Calculated properties

[PBEsol ΔSCF on r2SCAN+rVV10 geometries] a-Si3N4 with 4.3 NH2/nm² and 4.3 NH/nm², N atom (bonded to 2 C and Zr, and to Si of the surface) of intact adsorbed ZrCp(NMe2)3, adsorption density 0.86 nm⁻² (remark: not checked against measurements; one small patch, and a learned potential made the glass; the surface is metastable, as it has a lower form; partly dissociated, with a bond stretched by over 18%; a bond of the surface opens): N 1s BE shift vs. N bonded to 2 C and Zr in ZrCp(NMe2)3(g) = 0.41 eV